Formula	System	Method	Remark	Shortest interatomic distance from Y [Å]
extra yttrium atom in organosilicate glass (SiCOH) in which every Si bears one methyl group	q = +2, average of the lowest-energy sites of the cells	r2SCAN meta-GGA	this method missed its lab check; the glass is a bond-switching model	2.32
an extra Y atom in hydrogenated amorphous silicon, with 10% H	charge +1, mean over cells' lowest sites	r2SCAN meta-GGA	this method missed its lab check; a learned potential made the glass	2.59